{"formula": "Li2SnO3", "sg": "C2/m", "xc": "r²SCAN", "reaction energy for loss of solid Li2O [eV per formula unit]": 0.79}